Calculated properties

According to LDA, the (110) surface of chalcopyrite CuInSe2 [I-42d] (8.1 Å film) (remark: doubtful: it includes the strain energy of another functional's geometry) has an E_surf of 0.51 J/m^2.
According to PBE, the (100) surface of HfNiGe2 [Pmn21] (3.9 Å film) has a vacuum work function of 4.47 eV.
At the PBEsol+D3(BJ) level, the (110) surface of orthorhombic tridymite (SiO2) [C2221] (13.1 Å film) shows a computed electronic band gap of 2.05 eV. When bulk SiO2 (amorphous, fused silica) is measured, the band gap is 8.9 eV.
At the PBEsol level, orthorhombic RuIr3O8 [Cmmm] shows a V/N of 10.5 A^3/atom.
According to PBE, a (0 1 0) slab of orthorhombic Ta2O5 (ditantalum pentoxide) [Cmmm] (6.5 Å thick layer) (remark: doubtful: it includes the strain energy of another functional's geometry) has an E_surf of 0.63 J/m^2.
According to PBEsol, a (1 1 1) slab of cubic LaB6 (lanthanum hexaboride) [Pm-3m] (11.9 Å thick layer) has a vacuum work function of 4.05 eV. In the lab, the (111) surface of LaB6 (Pm-3m) shows a work function of 2.9 eV (single crystal, (111) face, thermionic and retarding methods).
According to PBEsol, Ge_N in rhombohedral ordered Sc0.5In0.5N [R-3m] (in-plane biaxial strain of +1.2%, (0001) orientation (pseudocubic {111}), 1-in-14 substitution) (remark: doubtful: the moment doesn't fit the electron count, so bands are partly filled on this k-mesh) has a M_tot per cell of 0.868 Bohr magnetons and a highest spin moment of any atom of 0.189 Bohr magnetons.
At the PBEsol level, a (11-20) slab of trigonal Nb2C (niobium hemicarbide) [P-3m1] (6.3 Å thick layer) (remark: doubtful: it includes the strain energy of another functional's geometry) shows an E_surf of 3.39 J/m^2.
At the PBEsol level, S_N (site 1 of 7) in triclinic Hf7ZrCN7 [P1] (substituted fraction x = 1/14) shows a mean density of states in a window of roughly ±0.4 eV centred on EF of 0.237 states/eV per atom.
At the PBEsol level, an isolated sheet of TiGaCl6 shows a computed widest band gap in the vicinity of the Fermi level of 2.281 eV and a computed E_gap (HOMO-LUMO) of 0.228 eV.
According to MACE-MPA-0 (machine-learned potential), a neutral Mg vacancy in spinel MgRh2O4 [Fd-3m] (28-atom cell, from the pure elements) has a ΔEf of 4.55 eV.
At the PBEsol level, LiBiO3 [R-3c] shows a computed smallest direct gap of 0.791 eV. Experiment gives LiBiO3 (Pccn) an optical gap of 1.8 eV (diffuse reflectance).